Computed values

Cu3 Sr1 (space group No. 166), (11-20) surface, 4.2 Å thick film by hybrid DFT (HSE06) (remark: doubtful: it includes the strain energy of another functional's geometry) -> surface energy 0.84 J m⁻²
Ga1 Pd2 Y1 (space group No. 62), (100) surface, 10.9 Å thick film by HISS (remark: doubtful: it includes the strain energy of another functional's geometry) -> surface energy 1.54 J m⁻²
C2 Mn3 (space group No. 167), (0001) surface, 4.4 Å thick film by DFT (r2SCAN) -> N(E) within ~0.2 eV of E_F 0.543 states/eV per atom, spin polarization near the Fermi level -90.30 %, highest spin magnetic moment among all atomic sites 2.806 Bohr magnetons
Cu1 Rb2 S4 V1 (space group No. 70), (010) surface, 16.6 Å thick film by HSE12s -> E_vac − E_CBM 3.27 eV